Simulation summary

crystal & case & functional & remark & result \\
\hline
a-InGaZnO$_{4}$, bare surface & band of the umbrella of CH3 bonded to Al (the lower in wavenumber of 2 such; one mode per cell) at the reacting site before the step AlMe2* → AlMe* + Me* (earlier: AlMe3 monomer dissociates at its bond to Me), cell area 1.2 nm² & DFT-PBEsol & not checked against measurements; one small patch, and a learned potential made the glass; rough, from few k-points & infrared band strength per cell, summed over the two in-plane axes 130 km/mol \\
transformation of surface-bound Hf(NH)Cl$_{2}$ into surface-bound Hf(HCl)NCl on the hafnium/nitrogen-terminated (100) face of HfN & - & optB88-vdW//rev-vdW-DF2 & the same calculation in rev-vdW-DF2 missed its lab check & activation energy from the adsorbed reactant 3.11 eV \\
GaN in the NaCl (B1) structure containing 12.5% zinc and 4.17% tungsten on the metal sites & zero pressure, one Ga$_{40}$Zn$_{6}$W$_{2}$N$_{48}$ SQS & DFT-PBEsol & the same calculation in r2SCAN+rVV10 missed its lab check & energy relative to the wurtzite phase 708.1 meV per formula unit \\
the gas-phase ligand exchange ScCp2Cl + Al(CH3)3 → Sc(CH3)CpCl + Al(CH3)2Cp & - & ωB97M-V//ωB97X-D3(BJ) & not checked against measurements & ΔH of reaction at 298 K 143.7 kJ/mol; Gibbs free energy of reaction at 100 °C and 1 bar 136.2 kJ/mol; Gibbs free energy of reaction at 200 °C and 1 bar 134.3 kJ/mol; Gibbs free energy of reaction at 300 °C and 1 bar 132.4 kJ/mol; Gibbs free energy of reaction at 400 °C and 1 bar 130.5 kJ/mol \\
La$_{2}$Si$_{2}$O$_{7}$ in the amorphous state & one Ne atom, deepest energy well in a single cell, centered 2.39 Å from the closest atom of the undisturbed matrix, with a closest contact of 2.57 Å between Ne and O & PBE0-D3(BJ) on r2SCAN+rVV10 geometries & not checked against measurements; a learned potential made the glass & solution energy (relative to the free gas, negative if bound) 0.24 eV \\
a-In–Ga–Zn–O with cation ratio In:Ga:Zn = 2:3:1 & Zn atom (bonded to 3 O; to 4 O without the defect; 2.92 Å from the defect) at an O vacancy (charge 0; the missing O was bonded to 2 Ga and 1 Zn; nearest metals Ga at 0.9 Å, Ga at 2.0 Å, Zn at 2.2 Å, Zn at 2.9 Å and Ga at 3.2 Å) & LAK on r2SCAN geometries & such values missed their lab check; a learned potential made the glass; includes a lasting rearrangement of the glass & ⁶⁷Zn C_Q 47.3 MHz \\
Ru at the coincidence interface between Ir(111) and bcc Ta(110) & 1 solute per 0.77 nm², 6:5 surface unit cell match, twist angle 19.5°, Ta strain 0.8% and -1.3% & RPBE & the same calculation in r2SCAN missed its lab check; an idealized interface, with no sites tried inside the Ta; the conductor would break within itself first & solute-induced change in the work of separation per solute atom in the Rice-Wang model, solute on the Ta side after fracture (negative = embrittling) -0.21 eV \\
cubic BN & Zn on B's site, charge +1, spin 1, about C3v symmetry, nucleus: B with 4 N at 1.56 to 1.57 Å, 2.78 Å from the atom with the most spin, mean of 6 alike & DFT-HSE06 & in a test radical the isotropic part was over 25% off the all-electron value & A(¹¹B) principal value (smallest in magnitude) -1.32 MHz; boron-11 HFC principal value (second largest in magnitude) -1.96 MHz; principal ¹¹B hyperfine coupling constant with the largest absolute value -2.15 MHz; core-polarization contribution to the ¹¹B isotropic hyperfine coupling constant 0.16 MHz \\